Simulation summary

* monoclinic strontium metaniobate (space group C2/m): PBEsol (remark: doubtful) directionally averaged hole effective mass (harmonic mean) 1.254 m_0
* Mg5TaO6 (space group C2/m): MACE-MPA-0 (machine-learned potential) lowest optical-branch frequency at the BZ center (negative for an imaginary mode) 84.08 1/cm